DFT results

With r²SCAN+rVV10, we obtain for NaLi7Mg4Cd4Bi8 (Cm) a volume per atom of 26.4 Å3/atom.